crystal; case; theory; smallest Sc–O_carboxyl WBI; highest WBI among the bonds from Sc to the ligand's carboxyl O atoms; WBI(Sc–OH); smallest Sc–O(water) Wiberg bond index (WBI); largest Sc–O(water) Wiberg bond index
[Sc(C2O4)(OH)(H2O)4]⁰(aq); "pentagonal bipyramidal, singlet, ligand bound by 2 carboxyl O; ligand, in any protonation state: oxalate"; ωB97M-V/SMD//B3LYP-D4 with no outer waters; 0.39; 0.40; 0.81; 0.26; 0.28